DFT results

PET-OMat-S (machine-learned potential) run on Ba4Mg2AgAuSn4 (Imm2) finished: isotropic shear modulus μ (Hill approximation) = 15.54 GPa, VRH Young's modulus = 39.85 GPa, νH = 0.282, longitudinal sound speed in the polycrystalline material = 3.035 km/s, speed of sound (shear waves, polycrystal) = 1.672 km/s, Debye temperature derived from elastic moduli = 170.8 K
HSE06 run on NaMg4Sb3 (P4/mmm, no. 123), at 2 GPa (remark: doubtful: two programs disagree under PBEsol) finished: lowest Γ-point phonon frequency excluding acoustic modes (imaginary reported as negative) = -29.77 cm^-1
evGW0@r2SCAN run on Ge2Te5 (C2/m, no. 12), cell parameters taken from Sn2Te5 finished: calculated Eg = 1.09 eV
r²SCAN run on SrPb4 (I4/mmm) finished: DOS near EF (about ±0.2 eV) = 0.338 states/eV per atom
r²SCAN run on HfTiP (P4/nmm) finished: cell volume per atom = 16.0 A^3/atom
OFR2 run on Ga2AlN2Sb (P3m1, no. 156) finished: ΔHf = -0.48 eV/atom
HSE06 run on BaSrLaCa3 (I4/mmm, no. 139) finished: ΔHf = 0.07 eV/atom
BEEF-vdW run on ScRh2Si2 (Fmmm) finished: calculated Eg = 0.00 eV
optB88-vdW run on VPd6In (P4/mmm, no. 123) finished: DOS near EF (about ±0.2 eV) = 0.588 states/eV per atom, near-EF spin polarization = 54.49 %, max. atomic spin moment ms = 1.039 μ_B
HSE06 run on In2GaAlSe4 (C2, no. 5), (001) biaxial strain, ε = +3% finished: calculated lowest direct bandgap = 2.268 eV
r²SCAN run on Sr4AlGa3O10 (Fmm2, no. 42), cell parameters taken from Ca4AlGa3O10 (remark: without LO-TO splitting) finished: highest phonon wavenumber at q = 0 (without LO–TO splitting) = 854 cm^-1
r²SCAN run on PtNi2 (Cmcm, no. 63) finished: cell volume per atom = 12.3 A^3/atom
GGA-PBEsol run on eta-AuSn4 (Ccce), +1.6% biaxial strain in the (010) plane, other dimensions held finished: lowest Γ-point phonon frequency excluding acoustic modes (imaginary reported as negative) = 29.38 cm^-1
r2SCAN+D3(BJ) run on Sc2Cl2I3Br (P1) finished: cell volume per atom = 34.3 A^3/atom
PET-MAD-S 1.6+D3(BJ) (machine-learned potential) run on PdPbF6 (R-3, no. 148), (0001) biaxial strain, ε = +1% finished: ΔE vs. the undeformed cell = 0.386 meV per atom, mean biaxial stress (tension positive) = 0.392 GPa
r²SCAN run on HfAuZn4 (P6/mmm, no. 191) finished: mass density = 11.19 g/cm3, average nearest-neighbor distance = 2.618 Å, a-axis lattice constant = 4.300 Å, length of lattice vector c = 5.902 Å, mean distance between the hafnium site and the 14 closest atoms = 2.901 Å
r²SCAN run on Rb2CaPbO4 (P2/m, no. 10) finished: average distance from Rb to its 6 nearest neighbors = 2.876 Å
BEEF-vdW run on CuAu-ordered CuInS2 (P-4m2) finished: calculated Eg = 0.00 eV [lab value: CuInS2 (chalcopyrite): band gap = 1.5 eV (direct, rounded value)]
r²SCAN run on RbCdYF6 (P312, no. 149) finished: ΔHf = -3.41 eV/atom
GGA-PBEsol run on Mg5CdO6 (Amm2, no. 38) finished: cell volume per atom = 11.9 A^3/atom
HSE06 run on VZrCN (P4/nmm, no. 129), cell parameters taken from VTiCN finished: calculated Eg = 0.00 eV
WC run on PbSn3S4 (Cmmm, no. 65) finished: maximum zone-centre vibrational frequency of the computational cell = 236.7 cm^-1
GGA-PBEsol run on Cd3PbSeTe3 (R3m, no. 160) (remark: doubtful) finished: mean high-frequency relative permittivity = 9.151, orientationally averaged refractive index in the long-wavelength limit = 3.025
GGA-PBEsol run on NaCaCdP (F-43m, no. 216) finished: νH = 0.273, longitudinal sound speed in the polycrystalline material = 4.252 km/s, speed of sound (shear waves, polycrystal) = 2.376 km/s, Debye temperature derived from elastic moduli = 279.3 K